low-density a-InGaZnO4 (ρ = 5.53 g/cm³), O atom (bonded to 1 In, 1 Ga and 1 Zn; to 1 In, 1 Ga and 2 Zn without the defect; 2.89 Å from the defect) at interstitial H (charge +1; as a hydroxyl; nearest metals Ga at 2.5 Å, In at 2.7 Å, In at 2.7 Å, In at 2.8 Å and Zn at 3.1 Å) | r2SCAN (remark: not checked against measurements; a learned potential made the glass; without the cell's charged background, about 0.2 eV higher per unit of positive charge; with the core hole its sign may differ) | initial-state O 1s binding-energy shift (relative to its element's mean in the defect-free film) 0.15 eV | initial-state O 1s binding-energy shift (relative to the same atom without the defect) 0.00 eV